Calculated properties

gaseous WCl5(NiPr2)⁺, doublet, cation of: pentachloro(diisopropylamido)tungsten / ωB97X-D3(BJ) (remark: the ion is at best metastable) / shortest W-Cl distance (center to ligand) 2.211 Å / longest W-Cl distance (center to ligand) 2.253 Å / W-N distance 2.234 Å / smallest Cl-W-Cl angle 89 degrees / largest Cl-W-Cl angle 176 degrees / smallest Cl-W-N angle 81 degrees